Computed values

According to HSE06 on r²SCAN geometries, an O atom (bonded to 2 In and 1 Zn; 2.83 Å from the defect) at interstitial H (charge -1; as H on metal; nearest metals In at 1.8 Å, Zn at 2.0 Å, Zn at 2.4 Å, Zn at 2.5 Å and In at 3.2 Å) in amorphous InGaZnO4 of low density (5.24 g/cm³) (remark: such values missed their lab check; a learned potential made the glass; usually not the lowest form at this charge) has an electric quadrupole coupling constant C_Q of the O-17 nucleus of 4.82 MHz.